We ran DFT (PBEsol) on Pb3S2Se in I4/mmm and found that its C33 is 143.8 GPa, its C44 is 18.44 GPa, its polycrystalline Poisson's ratio ν (Hill average) is 0.267, its polycrystalline longitudinal sound velocity is 3.539 km s⁻¹, its aggregate shear-wave velocity VS is 1.994 km s⁻¹ and its θD from elastic constants is 221.2 K. When InBSeF4 in F-43m is calculated with SevenNet-l3i5 (machine-learned potential), the cell volume per atom is 15 Å^3/atom. When ordered Al0.5Ga0.5Sb in P3m1 is calculated with DFT (PBE), the calculated band-gap energy is 0.2 eV. When LiNiOS in R3m (at 16 GPa) is calculated with RPBE, the D(E) averaged from about 0.2 eV below to about 0.2 eV above EF is 0.536 states/eV per atom and the mean Fermi velocity ⟨vF⟩ is 2.872 10⁵ m/s.